Calculations on pyrochlore Lu2Ti2O7 in Fd-3m, No. 227 with r2SCAN (remark: has imaginary modes) yield an electronic dielectric constant of 5.48, an ε_ionic of 279, a refractive index of 2.34, a birefringence of 0.000, a reflectance in the transparent region below the gap of 0.161 and an electronic polarizability of 17.9 Å³ per formula unit.
Calculations on Ca1 Sr5 Te6 in C2/m, No. 12 with HSE06 yield an electronic dielectric constant of 5.40, a refractive index of 2.32, a birefringence of 0.001, a reflectance in the transparent region below the gap of 0.159 and an electronic polarizability of 61.6 Å³ per formula unit.